Calculated properties

Compound  Case  Functional  Remark  Result
zinc-blende InP  defect pair of a Si atom occupying an In lattice site and a missing P atom (Si_In–v_P), most stable geometry for each charge state  HSE06  -  formation energy change ΔE_form of the defect in charge state 0 for a -1.5% hydrostatic change in cell volume -183 meV; formation energy change ΔE_form of the defect in charge state 0 for a +1.5% hydrostatic change in cell volume 158 meV; strain-induced change in formation energy of the defect in charge state 0, most favourable orientation, (001) biaxial strain of +2% 110 meV; formation enthalpy change of the defect in charge state 0 with uniaxial loading along [110] to -1% strain, preferred orientation -161 meV; formation enthalpy change of the defect in charge state 0 with uniaxial loading along [110] to +1% strain, preferred orientation -8 meV
interstitial carbon near the 4H-SiC(1-100)/SiO2 interface  1.1 Å from interface 1 on the a-SiO2 side, q = +2: 1 C + 1 O neighbours, q = -2: 1 O neighbours  HSE06  one site in one model; includes a wider rearrangement of the stack; its rebonding leaves an atom further out short of a bond; this method missed its lab check  fixed-geometry 0 → -1 level above the valence-band edge of 4H-SiC 3.69 eV; reorganisation energy released in charge state -1 after vertical charge transition from 0 0.92 eV; fixed-geometry -1 → 0 level above the valence-band edge of 4H-SiC 1.26 eV; reorganisation energy released in charge state 0 after vertical charge transition from -1 1.52 eV; mass-weighted displacement ΔQ between charge states 0 and -1 2.0 amu^½ Å
amorphous In-Ga-Zn-O (In:Ga:Zn = 1:2:1)  O atom (bonded to 1 In, 2 Ga and 1 Zn; 2.69 Å from the defect) at interstitial H (charge -1; as a hydroxyl; nearest metals Ga at 2.3 Å, Ga at 2.4 Å, In at 2.5 Å, Ga at 2.6 Å and In at 2.9 Å)  LAK on r2SCAN geometries  such values missed their lab check; a learned potential made the glass; metals trap two of the electrons, and in HSE06 such forms are almost never as stable as charge +1; includes a lasting rearrangement of the glass  nuclear quadrupole coupling constant C_Q of ¹⁷O 3.05 MHz
clean c-TaN(100) with a distorted structure  F atom (bonded to C; one of 2 alike) of intact adsorbed CHF3, surface concentration Γ = 0.65 nm⁻²  PBEsol ΔSCF on r2SCAN+rVV10 geometries  not checked against measurements; the thin slab distorts; the surface is metastable, as it has a lower form; the slab is probably too thin, so it may be 0.4 eV off; the hole is probably overscreened in this small cell  F 1s binding energy shift relative to F bonded to C in gas-phase CHF3 (work function of the adsorbate-free surface added) -1.35 eV
additional Cl atom in a-Ta50C25N25  strongest binding site in one cell, Ta neighbor distances 2.44/2.55/2.56/2.76 Å  r2SCAN  a most stable site has a host atom moved to another place, and a lower one may have been missed; a learned potential made the glass  partial charge on chlorine from Bader analysis -0.80 e; rough estimate of the partial volume of chlorine 23.0 Å³; largest shift in a host atom's position (one nitrogen atom) 1.61 Å
otherwise Cl-covered Ge(001)-2×1  reaction C2H2(g) → C2H2* (addition to dangling bonds; one C atom bonds to each site) at the two atoms of one dimer (bare Ge and bare Ge), 2.56 nm² cell  RPBE//r2SCAN+rVV10  r2SCAN+rVV10 missed its lab check on barriers  surface reaction barrier from the adsorbed reactant, E_act 0.21 eV; energy of the transition state above the separated reactants -0.02 eV; reverse reaction barrier 1.34 eV
amorphous oxide of In and Zn in the atomic ratio 1:5  O atom (of those within 4 Å) whose 1s level changes most at interstitial H (charge -1)  r2SCAN ΔSCF  not checked against measurements; a learned potential made the glass; without the cell's charged background, about 0.2 eV higher per unit of positive charge; some sites aren't minima in HSE06; some sites include a lasting rearrangement of the glass; most sites probably have a lower form  mean O 1s core-level binding-energy shift over 24 sites (relative to the O mean in the defect-free film) -0.16 eV; O 1s BE shift vs. the defect-free film's O mean (lowest of 24 sites) -0.97 eV; O 1s core-level binding energy shift relative to the O average in the defect-free film (maximum over 24 sites) 0.50 eV; ΔBE(O 1s) vs. the defect-free film's O mean, avg. of the 3 sites bonded to 1 In + 2 Zn -0.67 eV; ΔBE(O 1s) vs. the defect-free film's O mean, avg. of the 8 sites bonded to 1 In + 3 Zn -0.06 eV; mean O 1s core-level binding-energy shift over the 7 sites bonded to 4 Zn (relative to the O mean in the defect-free film) -0.15 eV
one niobium atom on free-standing monolayer 1H-MoSe2 with oxygen in place of one selenium of the upper face  -  rev-vdW-DF2 on r2SCAN+rVV10 geometries  the same calculation in r2SCAN+rVV10 missed its lab check; the highest hop lies on one face, not in the crossing  energy at the top of the pass-through barrier, relative to the atom far from the sheet -2.33 eV; transition-state energy of through-layer migration, adatom on the pristine layer as reference 0.13 eV